DFT results

formula; symmetry; system; measured; method; remark; result
ScMnPd6; P4/mmm; -; -; LDA; without LO-TO splitting; highest-frequency Γ mode without LO–TO splitting 232 1/cm
Al6N2P3As; Cm; -; -; PET-OMat-S (machine-learned potential); -; Debye temperature from elastic constants 560.8 K
BaAgPO4; I-4; -; -; GGA-PBEsol; -; median optical transition energy E_med 9.919 eV
cubic potassium metaniobate; -; at 12 GPa; KNbO3 (cubic perovskite, Pm-3m) at ambient pressure: a = 4.021 Å, density 4.634 g/cm³ (calculated from crystal structure); HSE; -; "unit-cell parameter a 3.912 Å; density ρ 4.994 g cm⁻³; mean NN distance 2.118 Å; shortest center-to-vertex distance in the K coordination polyhedron 2.766 Å; distance from K to its farthest first-shell neighbor 2.766 Å; ΔV/V0 -5.154 %"
TaVIr6; P-6m2; -; -; GGA-PBEsol; -; cell volume per atom 14.2 Å³/atom
LiNCO; R3m; -; -; DD-RSH-CAM; -; theoretical energy gap 8.83 eV
Zn3Al2S5Se; R3; +3% biaxial strain in the (0001) plane, other dimensions held; -; HSE; -; theoretical energy gap 3.10 eV
CrCoCuIn; P4/nmm; -; -; MS1; -; "average DOS within approximately ±0.2 eV of the Fermi level 0.572 states/eV per atom; spin polarization near the Fermi level 41.17 %; maximum site-projected spin moment 2.936 μB"